DFT results

MgCd3Hg2Te6 (P1, #1)
functional: DD-RSH-CAM
theoretical widest gap near the Fermi level: 1.181 eV
theoretical gap between filled and empty levels: 1.181 eV